C22H14Br2N2 (Pnc2)
functional: r²SCAN + spin-orbit coupling
bandgap (r2SCAN, SOC included): 3.38 eV

Na2Cd(PO4)F (#62)
functional: r²SCAN + spin-orbit coupling
bandgap (r2SCAN, SOC included): 3.80 eV

SrAg2S2 (#141)
functional: r²SCAN + spin-orbit coupling
bandgap (r2SCAN, SOC included): 2.45 eV

CsCuTiSe3 (#11)
functional: r²SCAN + spin-orbit coupling
bandgap (r2SCAN, SOC included): 0.18 eV

Al2Te2O7 (C2/c)
functional: r²SCAN + spin-orbit coupling
bandgap (r2SCAN, SOC included): 3.38 eV

UO2(HSO4)2 (#14)
functional: r²SCAN + spin-orbit coupling
bandgap (r2SCAN, SOC included): 2.44 eV

Na2PdTeO6 (P-31c)
functional: r²SCAN + spin-orbit coupling
bandgap (r2SCAN, SOC included): 2.08 eV

Li2TlAgCl6 (R3)
functional: r²SCAN + spin-orbit coupling
bandgap (r2SCAN, SOC included): 1.34 eV

KAgLa2Br8 (#10)
functional: r²SCAN + spin-orbit coupling
bandgap (r2SCAN, SOC included): 2.94 eV

α-Ca2P2O7
functional: r²SCAN + spin-orbit coupling
bandgap (r2SCAN, SOC included): 6.32 eV
expt.: Ca2P2O7 (phase not stated): optical gap 8.3 eV

K2GeTeO6 (R3)
functional: r²SCAN + spin-orbit coupling
bandgap (r2SCAN, SOC included): 3.69 eV

Co2Sn3Se3 (R-3)
functional: r²SCAN + spin-orbit coupling
bandgap (r2SCAN, SOC included): 0.65 eV

Ge5F12 (#14)
functional: r²SCAN + spin-orbit coupling
bandgap (r2SCAN, SOC included): 5.01 eV

AgGaTe2 (P21/c)
functional: r²SCAN + spin-orbit coupling
bandgap (r2SCAN, SOC included): 0.80 eV
expt.: AgGaTe2 (chalcopyrite, I-42d): band gap 1.32 eV (direct)

Li2In2TeS3 (#5)
functional: r²SCAN + spin-orbit coupling
bandgap (r2SCAN, SOC included): 2.21 eV

C6H10 (#2)
functional: r²SCAN + spin-orbit coupling
bandgap (r2SCAN, SOC included): 4.92 eV

La3Si2O8Cl (#15)
functional: r²SCAN + spin-orbit coupling
bandgap (r2SCAN, SOC included): 5.21 eV

Sr4MgRe2O12 (R-3m)
functional: r²SCAN + spin-orbit coupling
bandgap (r2SCAN, SOC included): 2.21 eV

C10H12AgN3O6 (#2)
functional: r²SCAN + spin-orbit coupling
bandgap (r2SCAN, SOC included): 2.64 eV

Sn2O(CN2) (Pccn)
functional: r²SCAN + spin-orbit coupling
bandgap (r2SCAN, SOC included): 1.57 eV

half-Heusler YNiBi
functional: r²SCAN + spin-orbit coupling
bandgap (r2SCAN, SOC included): 0.22 eV

C32H34N4O10 (#2)
functional: r²SCAN + spin-orbit coupling
bandgap (r2SCAN, SOC included): 1.05 eV

SrVAsO6 (#163)
functional: r²SCAN + spin-orbit coupling
bandgap (r2SCAN, SOC included): 1.99 eV

SrCaB2O5 (Pbca)
functional: r²SCAN + spin-orbit coupling
bandgap (r2SCAN, SOC included): 5.45 eV

Na2AcIO6 (#14)
functional: r²SCAN + spin-orbit coupling
bandgap (r2SCAN, SOC included): 3.34 eV

RbCu2ICl2 (P21/m)
functional: r²SCAN + spin-orbit coupling
bandgap (r2SCAN, SOC included): 2.45 eV

Na2In2SiS6 (Cc)
functional: r²SCAN + spin-orbit coupling
bandgap (r2SCAN, SOC included): 2.85 eV
expt.: band gap 3.27 eV (monoclinic)

C13H21NaO4 (#1)
functional: r²SCAN + spin-orbit coupling
bandgap (r2SCAN, SOC included): 4.42 eV

PbIn2I8 (#12)
functional: r²SCAN + spin-orbit coupling
bandgap (r2SCAN, SOC included): 1.94 eV

Ba3As2 (#167)
functional: r²SCAN + spin-orbit coupling
bandgap (r2SCAN, SOC included): 1.06 eV

WMoTeSe3 (#187)
functional: r²SCAN + spin-orbit coupling
bandgap (r2SCAN, SOC included): 0.58 eV

GeS (#87)
functional: r²SCAN + spin-orbit coupling
bandgap (r2SCAN, SOC included): 1.46 eV
expt.: GeS (orthorhombic distorted rocksalt, Pnma): band gap 1.7 eV